First-principles data

We ran r2SCAN+rVV10 on Rb2TcBr5Cl (space group I4mm) and found that its heat of formation is -1.38 eV per atom.
We ran r²SCAN on Y5Cu4Ga (space group P4/mmm) and found that its heat of formation is -0.31 eV per atom.
We ran r²SCAN on Ag3In2(PO4)3 (space group C2/c) and found that its heat of formation is -1.84 eV per atom.
We ran r2SCAN+rVV10 on FrEuSb (space group P4/nmm) and found that its heat of formation is -0.94 eV per atom.